Crystal & Symmetry & Method & Shear modulus μ [GPa] & Young's modulus E [GPa] \\
\hline
Cu4Pt3O8 & R-3m & r2SCAN+U & 40 & 109 \\